Computed values

Q: What does r2SCAN and r2SCAN+rVV10 give for trigonal ordered MgTe₀.₅S₀.₅ (space group P3m1)?
A: The max. EO coefficient rij is 2.22 pm/V, the largest product of the cubed refractive index and the Pockels coefficient is 21.5 pm/V and the max. EO figure of merit n³r/εr (εr parallel to the field) is 2.78 pm/V.

Q: What does r2SCAN and r2SCAN+rVV10 give for TeOF2 (space group P21)?
A: The max. EO coefficient rij is 12.7 pm/V, the largest product of the cubed refractive index and the Pockels coefficient is 71.5 pm/V and the max. EO figure of merit n³r/εr (εr parallel to the field) is 5.06 pm/V.

Q: What does r2SCAN give for Ag2GaBS4 (space group I-4)?
A: The max. EO coefficient rij is 3.39 pm/V, the largest product of the cubed refractive index and the Pockels coefficient is 58.0 pm/V and the max. EO figure of merit n³r/εr (εr parallel to the field) is 6.17 pm/V.

Q: What does r2SCAN and r2SCAN+rVV10 give for monoclinic LaKGeSe₄ (space group P2₁)?
A: The max. EO coefficient rij is 3.79 pm/V, the largest product of the cubed refractive index and the Pockels coefficient is 52.8 pm/V and the max. EO figure of merit n³r/εr (εr parallel to the field) is 4.09 pm/V.

Q: What does r2SCAN give for tetragonal ZnHgMg₂S₄ (space group I4̄2m)?
A: The max. EO coefficient rij is 4.20 pm/V, the largest product of the cubed refractive index and the Pockels coefficient is 49.8 pm/V and the max. EO figure of merit n³r/εr (εr parallel to the field) is 5.42 pm/V.

Q: What does r2SCAN give for tetragonal Cu₂YLaO₂Se₂ (space group P4mm)?
A: The max. EO coefficient rij is 1.00 pm/V, the largest product of the cubed refractive index and the Pockels coefficient is 19.8 pm/V and the max. EO figure of merit n³r/εr (εr parallel to the field) is 1.28 pm/V.

Task: estimate the r2SCAN result for monoclinic Be₂RbF₅ (space group C2).
Answer: max. EO coefficient rij 0.59 pm/V, largest product of the cubed refractive index and the Pockels coefficient 1.46 pm/V and max. EO figure of merit n³r/εr (εr parallel to the field) 0.32 pm/V

Q: What does r2SCAN give for tetragonal GaLaSrO₄ (space group I4mm)?
A: The max. EO coefficient rij is 3.20 pm/V, the largest product of the cubed refractive index and the Pockels coefficient is 28.7 pm/V and the max. EO figure of merit n³r/εr (εr parallel to the field) is 1.38 pm/V.

Q: What does r2SCAN and r2SCAN+rVV10 give for HgBeTe2 (space group P-4m2)?
A: The max. EO coefficient rij is 10.4 pm/V, the largest product of the cubed refractive index and the Pockels coefficient is 311 pm/V and the max. EO figure of merit n³r/εr (εr parallel to the field) is 19.1 pm/V.

Q: What does r2SCAN give for BaCu2GeS4 (space group P3121)?
A: The max. EO coefficient rij is 0.66 pm/V, the largest product of the cubed refractive index and the Pockels coefficient is 12.3 pm/V and the max. EO figure of merit n³r/εr (εr parallel to the field) is 1.19 pm/V.

Task: estimate the r2SCAN result for orthorhombic MoMg₂CaN₄ (space group Pmn2₁).
Answer: max. EO coefficient rij 1.28 pm/V, largest product of the cubed refractive index and the Pockels coefficient 14.3 pm/V and max. EO figure of merit n³r/εr (εr parallel to the field) 1.29 pm/V

Q: What does r2SCAN give for Cu2CdSiSeS3 (space group Cm)?
A: The max. EO coefficient rij is 2.55 pm/V, the largest product of the cubed refractive index and the Pockels coefficient is 50.5 pm/V and the max. EO figure of merit n³r/εr (εr parallel to the field) is 5.05 pm/V.